Calculated properties

Q: What does r²SCAN+rVV10 give for CF4 adsorbed on Si(100)-(2×1), with one H on each dimer atom (coverage 0.85 per nm², intact) (remark: not checked against measurements)?
A: The binding energy to the surface (negative if bound) is -0.18 eV.

Task: estimate the r²SCAN+rVV10 result for Zr(NMe2)4 adsorbed on α-quartz SiO2(0001) with 9.7 geminal silanols per nm² (molecular adsorbate, areal density 0.70 nm⁻²) (remark: this method missed its lab check; at best metastable, as a reacted form is lower in r2SCAN+rVV10).
Answer: binding energy to the surface (negative if bound) -0.81 eV

Task: estimate the r²SCAN+rVV10 result for HNMe2 adsorbed on a free monolayer of MoS2 (molecular adsorbate, areal density 0.72 nm⁻²) (remark: not checked against measurements).
Answer: binding energy to the surface (negative if bound) -0.39 eV

Q: What does RPBE-D3//r²SCAN+rVV10 give for CO on the chlorinated monoclinic HfO₂ (1̄11) surface (Cl: 2.3 terminal, 6.9 bridging per nm²) (molecular adsorbate, areal density 0.76 nm⁻²) (remark: not checked against measurements)?
A: The binding energy to the surface (negative if bound) is -0.15 eV.

Q: What does RPBE//rev-vdW-DF2 give for MoBr₄ adsorbed on Si-terminated t-MoSi₂(112) (remark: the same calculation in rev-vdW-DF2 missed its lab check)?
A: The ΔE_ads (negative for stable adsorption) is -1.37 eV and the ΔE_f (vs. Mo(s), HBr(g), H₂(g)) is -2.41 eV.

Q: What does RPA@PBEsol//r²SCAN+rVV10 give for SiH4 adsorbed on bare anatase TiO2(101) (coverage 0.86 per nm², intact) (remark: not checked against measurements)?
A: The binding energy to the surface (negative if bound) is -0.26 eV.

Q: What does HSE06-D3//r²SCAN+rVV10 give for InEt3 adsorbed on hydroxylated β-Ga2O3(010), with 5.8 terminal OH and 5.8 bridging OH per nm² (molecular adsorbate, areal density 0.73 nm⁻²) (remark: not checked against measurements)?
A: The binding energy to the surface (negative if bound) is -1.31 eV.

Task: estimate the HSE06-D3//r²SCAN+rVV10 result for InEt3 adsorbed on hydroxylated α-Al2O3(0001), with 15.3 bridging OH per nm² (molecular adsorbate, areal density 0.73 nm⁻²) (remark: not checked against measurements).
Answer: binding energy to the surface (negative if bound) -1.51 eV

Q: What does r²SCAN+rVV10//rev-vdW-DF2 give for O3 adsorbed on Pt(111) (remark: the same calculation in rev-vdW-DF2 missed its lab check)?
A: The ΔE_ads (negative for stable adsorption) is -2.28 eV and the energy of formation from H₂O(g) and H₂(g) is 6.98 eV.

Task: estimate the RPBE-D3//r²SCAN+rVV10 result for Mo(CO)6 adsorbed on diamond(100)-(2×1), with one H on each dimer atom (coverage 0.99 per nm², intact) (remark: not checked against measurements).
Answer: binding energy to the surface (negative if bound) -0.37 eV

Task: estimate the vdW-DF2 result for TaCl₅ on the bare RuAl(110) surface (molecular adsorbate, areal density 1.00 nm⁻²) (remark: the same calculation in r2SCAN+rVV10 missed its lab check; at best metastable, as a reacted form is lower in r2SCAN+rVV10).
Answer: binding energy to the surface (negative if bound) -1.76 eV

Task: estimate the RPBE//rev-vdW-DF2 result for WF₃ adsorbed on Si-terminated t-WSi₂(112) (remark: the same calculation in rev-vdW-DF2 missed its lab check; some starts fell apart, so it may be short-lived).
Answer: ΔE_ads (negative for stable adsorption) -2.87 eV and ΔE_f (vs. W(s), HF(g), H₂(g)) -1.05 eV

Task: estimate the r²SCAN+rVV10 result for MeSH adsorbed on bare Mo(110) (coverage 0.89 per nm², intact) (remark: this method missed its lab check; at best metastable, as a reacted form is lower in r2SCAN+rVV10).
Answer: binding energy to the surface (negative if bound) -1.80 eV

Q: What does r²SCAN+rVV10//rev-vdW-DF2 give for CO on Al-terminated θ-CuAl₂(001) (remark: the same calculation in rev-vdW-DF2 missed its lab check)?
A: The ΔE_ads (negative for stable adsorption) is -0.80 eV and the ΔE_f (vs. CH₄(g), H₂O(g), H₂(g)) is 2.27 eV.

Q: What does RPA@PBEsol//r²SCAN+rVV10 give for GaMe3 adsorbed on Si0.5Ge0.5(100)-(2×1), with one H on each dimer atom (molecular adsorbate, areal density 0.82 nm⁻²) (remark: not checked against measurements; one random arrangement of the alloy; at best metastable, as a reacted form is lower in r2SCAN+rVV10)?
A: The binding energy to the surface (negative if bound) is -0.38 eV.

Q: What does RPBE-D3//r²SCAN+rVV10 give for OH adsorbed on GaN(0001), with OH on three in four of the top Ga atoms and H2O on the rest (molecular adsorbate, areal density 0.95 nm⁻²) (remark: not checked against measurements; a self-trapped state could be lower; the gap nearly closes, so it's sensitive to the cell and method; the slab has an unscreened polarization field; the surface is metastable, as it has a lower form; at best metastable, as a reacted form is lower in r2SCAN+rVV10; a bond of the surface opens)?
A: The binding energy to the surface (negative if bound) is -0.51 eV.

Task: estimate the r²SCAN+rVV10 result for CH₄ on an otherwise clean Rh(111) surface (molecular adsorbate, areal density 1.01 nm⁻²) (remark: this method missed its lab check).
Answer: binding energy to the surface (negative if bound) -0.21 eV

Task: estimate the r²SCAN+rVV10//rev-vdW-DF2 result for Al(C2H5)I2 adsorbed on Al-terminated γ-TiAl(110) (remark: the same calculation in rev-vdW-DF2 missed its lab check; some starts fell apart, so it may be short-lived; the slab's lower magnetic state isn't used).
Answer: ΔE_ads (negative for stable adsorption) -2.09 eV and E_f (vs. Al(s), CH₄(g), HI(g), H₂(g)) -2.55 eV

Q: What does RPBE//rev-vdW-DF2 give for Cu(C5H7O2)2 adsorbed on the (111) facet of Cu (acac: acetylacetonate) (remark: the same calculation in rev-vdW-DF2 missed its lab check)?
A: The ΔE_ads (negative for stable adsorption) is 0.94 eV and the E_f (vs. Cu(s), CH₄(g), H₂O(g), H₂(g)) is 14.35 eV.

Q: What does r²SCAN+rVV10 give for SiMe3(OEt) adsorbed on bare θ-TaN(0001), ending in Ta (molecular adsorbate, areal density 1.12 nm⁻²) (remark: this method missed its lab check; the surface is metastable, as it has a lower form; at best metastable, as a reacted form is lower in r2SCAN+rVV10)?
A: The binding energy to the surface (negative if bound) is -1.16 eV.

Task: estimate the rev-vdW-DF2 result for Ir(acac)3 adsorbed on Ir(111) precovered with 1.9 acac per nm² (1.61 nm² cell, acac: acetylacetonate) (remark: this method missed its lab check on clean surfaces).
Answer: ΔE_ads (negative for stable adsorption) -1.05 eV

Task: estimate the vdW-DF2 result for acetone adsorbed on bare NiAl(110) (molecular adsorbate, areal density 1.08 nm⁻²) (remark: the same calculation in r2SCAN+rVV10 missed its lab check).
Answer: binding energy to the surface (negative if bound) -0.40 eV

Q: What does r²SCAN+rVV10 give for HCl adsorbed on bare Re(0001) (coverage 0.95 per nm², intact) (remark: this method missed its lab check; at best metastable, as a reacted form is lower in r2SCAN+rVV10)?
A: The binding energy to the surface (negative if bound) is -0.41 eV.

Q: What does ωB97M-V//r²SCAN+rVV10 give for Ru(EtCp)2 adsorbed on Ge(100)-(2×1), with one H on each dimer atom (molecular adsorbate, areal density 0.78 nm⁻²) (remark: not checked against measurements)?
A: The binding energy to the surface (negative if bound) is -0.78 eV.